Calculated properties

Compound, Space group, System, Functional, Remark, Result
diamond cubic silicon, -, "V_Si–O_i center, N↑ − N↓ equivalent to 1 μB at q = +1 and 0 μB at q = 0", DD-r²SCAN, "a lower electronic state was found; from an extrapolated curve; such barriers missed their lab check, and real ones can be far lower", "Marcus-theory energy barrier to hole capture, initial charge 0 0.06 eV"
monoclinic HfO2, P21/c, "S on O's site, on the O site with 3 Hf neighbours at a mean 2.08 Å, net spin 0 μB at charge +8 and 1 μB at charge +7", HISS, "it has rearranged away from the named sites; the same atoms are lower as another defect; one charge is never the lowest (negative U); an unsure charge correction; the carrier changes its orbital on the way; one vibration describes it poorly; such barriers missed their lab check, and real ones can be far lower", "activation barrier for capture of an electron at charge +8, Marcus model 0.22 eV"